- hydroxylated (-111) surface of monoclinic HfO2 with terminal and bridging OH coverages of 2.3 and 2.3 nm⁻², respectively, reaction [C6H6N]* + HfCl4 → Cl* + [C6H6N]HfCl3 at a full inhibitor layer of aniline (bound by aniline + OH* → C6H6N* + H2O; 4.6 per nm²), less one molecule per cell,, 1.31 nm² supercell: HSE06-D3(BJ)//r²SCAN+rVV10 (remark: not checked against measurements; from a constrained structure, not a true saddle; the top may be a constrained point on the way into the layer) transition-state energy (relative to the separated reactants) -0.44 eV, activation barrier (from the adsorbed state) 0.35 eV
- clean Cu(111) surface, reaction [C3H2N2]H* + Ru(EtCp)2 → [C3H2N2]Ru(EtCp)* + EtCpH (Ru(EtCp)2 = bis(ethylcyclopentadienyl)ruthenium) at a full inhibitor layer of imidazole (bound by imidazole → C3H3N2* + ½ H2; 6.1 per nm²), less one molecule per cell,, 1.48 nm² supercell: r²SCAN+rVV10 (remark: not checked against measurements; a higher saddle may lie on the way; a spectator ligand has slipped on or left its metal; an unconfirmed saddle) transition-state energy (relative to the separated reactants) 3.02 eV, activation barrier (from the adsorbed state) 3.81 eV